Ti$_{2}$AlN (P6$_{3}$/mmc, #194) (MAX-phase structure, in shear on (0001) along [1-100], other stresses relaxed) was studied in DFT (r2SCAN), where its interatomic distance of the most elongated Ti-Al neighbor pair at 12.7% applied shear strain equals 3.227 Å, its interatomic distance of the most elongated Ti-Al neighbor pair at 13.1% applied shear strain equals 3.254 Å, its interatomic distance of the most elongated Ti-Al neighbor pair at 13.6% applied shear strain equals 3.283 Å and its interatomic distance of the most elongated Ti-Al neighbor pair at 14% applied shear strain equals 3.322 Å.